* a-InGaZnO₄ (cooling rate 3 K/ps), O atom (of a hydroxyl; neighbours Zn at 1.96 Å (which has 4 O), In at 2.17 Å (6 O); H at 0.983 Å; 0.98 Å from the defect) at interstitial H (charge +1; as a hydroxyl; nearest metals Zn at 2.3 Å, Ga at 2.4 Å, In at 2.5 Å, In at 2.8 Å and Zn at 3.0 Å): r2SCAN (remark: such values missed their lab check; a learned potential made the glass; includes a lasting rearrangement of the glass) ¹⁷O quadrupole coupling constant (C_Q) -5.01 MHz, EFG tensor asymmetry 0.51